orthorhombic Ge2SnZr5 (No. 69), Ga incorporated on the Sn sublattice (GaSn), 1 of 4 replaced by r2SCAN-L (remark: doubtful: it includes the strain energy of another functional's geometry) => energy of substitution 0.31 eV
K2PtCl6-type Cl6Rb2Zr, neutral Zr-site vacancy (VZr), supercell of 36 atoms by r2SCAN+D3(BJ) => M_tot per cell 4 μB, largest local magnetic moment (spin contribution) 0.620 μB
trigonal CN7V2W6 (No. 156) by r²SCAN => E_f -0.52 eV/atom
tetragonal Ag8Pt (No. 139) by HSE06 (remark: doubtful: it includes the strain energy of another functional's geometry) => E_f -0.02 eV/atom
CaCo2SiP (I4mm) by GGA-PBEsol => C33 192.7 GPa, C44 107.4 GPa, Hill-averaged Poisson ratio 0.216, longitudinal sound velocity vl (polycrystalline) 6.983 km/s, transverse sound velocity vt of the polycrystalline aggregate 4.201 km/s, θD^el 575.3 K
Ca4AuSnN2 (Amm2), (110) surface, 4.3 Å film by r2SCAN+D3(BJ) => γ_surf 1.07 J m⁻²
rhombohedral KScSeTe (No. 160) by PET-OMAD-S+D3(BJ) (machine-learned potential) (remark: without LO-TO splitting) => ω_max(Γ) 271 cm⁻¹
tetragonal Ba2Cu4Sb3Sn (No. 115), neutral B interstitial defect (B_{i}), 30-atom simulation cell, with respect to the elemental phases by GGA-PBEsol => E_f 2.32 eV
Na2PtS2 (Immm), (010) surface, 13.2 Å film by HISS+SOC (remark: doubtful: it includes the strain energy of another functional's geometry) => γ_surf 0.44 J m⁻²
trigonal Al4AsPSb2 (No. 156), Ga incorporated on the Al sublattice (GaAl) (next to 1 As and 3 Sb), 1 of 36 replaced by r²SCAN => lattice parameter along the a axis 4.143 Å, unit-cell edge length c 13.67 Å, doped-site bond distance d_avg, averaged over the 4 nearest neighbours 2.559 Å, per-atom volume change ΔV/V0 -0.056 %
Ba4HfZrO8 (Cmmm) by GGA-PBEsol => directionally averaged hole effective mass (harmonic mean) 1.483 m0, E_mix (ref. Ba2ZrO4 and Ba2HfO4, both I4/mmm) -0.127 meV/atom
hexagonal HfN(10-10) slab (No. 194), thickness t = 13.5 Å by r²SCAN => mean nearest-neighbour (NN) spacing 2.232 Å, slab thickness d between the centres of the outermost atoms 12.27 Å, shortest interatomic distance d_min 2.177 Å